Calculated properties

Calculations on the initial complex of Ru(CH3)F4 with Al(CH3)3 on the gas-phase ligand-exchange pathway to Ru(CH3)2F3 + Al(CH3)2F (quartet) with ωB97X-D3(BJ) yield a ruthenium–fluorine distance for the bond that the reaction cleaves of 2.15 angstrom, a Mayer bond order of the Ru–F bond broken in the reaction of 0.25, an aluminum–carbon distance for the bond that the reaction cleaves of 1.95 angstrom, a Mayer bond order of the Al–C bond broken in the reaction of 1.10, a distance between the Ru and C atoms that become bonded in the reaction of 3.06 angstrom and a Ru-C MBO (bond formed on reaction) of 0.05.

With DD-PBE0 on HSE06 geometries, we obtain for the Sn_Ga-N_O associate in monoclinic gallium oxide (charge +1, spin 1/2, on the Ga site with 6 O at a mean 2.00 Å and the O site with 3 Ga at a mean 1.87 Å, about Cs symmetry, nucleus: O with 3 Ga at 1.85 to 1.98 Å, 2.66 Å from the atom with the most spin) an isotropic part of the ¹⁷O hyperfine tensor of -23.5 MHz, an A_dip(¹⁷O) (A∥ = A_iso + 2A_dip) of -10.2 MHz, a nuclear quadrupole coupling constant of ¹⁷O of 5.25 MHz and a net spin within the atom's Voronoi cell of 0.058 electrons.

With r²SCAN with semicore states, we obtain for a Zn atom (bonded to 3 O at 1.86 to 2.01 Å) in amorphous 2:1:3 indium-gallium-zinc oxide (defect-free, quenched sample 3) (remark: such values missed their lab check; a learned potential made the glass) a ⁶⁷Zn quadrupole coupling constant (C_Q) of 48.0 MHz.

Calculations on the ligand transfer F* + AlCl(CH3)2 → Cl* + AlF(CH3)2, which hands Cl to a top Cd atom (originally bonded to 7 F) on (111) surface of CdF2 (1.50 nm² cell) with rev-vdW-DF2//r²SCAN+rVV10 (remark: not checked against measurements) yield an energy of the most stable bound state found, relative to the separated reactants of -2.63 eV and an energy change from the most tightly bound state found to the separated products of 1.66 eV.

With optB88-vdW//rev-vdW-DF2, we obtain for the reaction Ti(cyclo[CCHCHCHCHCH])(C6H6)* → Ti(C6H6)* + cyclo[CCHCHCHCHCH]* on Si/Ti-terminated Ti5Si3(0001) (remark: this method puts whole depositions too far uphill; the program warned about an electronic state) a ΔE_rxn (species adsorbed separately) of 0.25 eV.

With ωB97M-V//ωB97X-D3(BJ), we obtain for gaseous Fe(CO)3(py)⁺ (quartet, cation of: tricarbonyl(pyridine)iron) (remark: a ground state's spin is unsure) a doublet–quartet electronic energy gap (E_D − E_Q) of 0.12 eV.

Calculations on a shorted capacitor of polar (Pca21) Hf0.5Zr0.5O2 (001) on Ti-ended TiN(111) and under Au(111) (8 cation planes thick, ordered alloy, rock-salt TiN and fcc Au strained to fit the film, abrupt single-domain model, polarization counted from cubic fluorite, polarized away from the top interface) with PBEsol on r²SCAN+rVV10 geometries (remark: not checked against measurements; the film became distorted at an interface) yield an out-of-plane electric field E_z inside the film (negative if antiparallel to P) of -10.6 MV/cm.

With r2SCAN, we obtain for the Vac_O-Ge_Y associate in cubic yttrium oxide (charge +1, on the Y site with 6 O at 2.25 to 2.33 Å) an O Bader charge averaged over 2 atoms located 3.4 Å from the center of the defect of -1.48 e, an atoms-in-molecules (AIM) charge of one oxygen atom 3.8 Å from the defect's center of -1.47 e, an atoms-in-molecules (AIM) charge of one yttrium atom 3.9 Å from the defect's center of 2.20 e, an atoms-in-molecules (AIM) charge of one oxygen atom 4.5 Å from the defect's center of -1.48 e, an atoms-in-molecules (AIM) charge of one oxygen atom 4.6 Å from the defect's center of -1.47 e and an atoms-in-molecules (AIM) charge of one oxygen atom 5.2 Å from the defect's center of -1.45 e.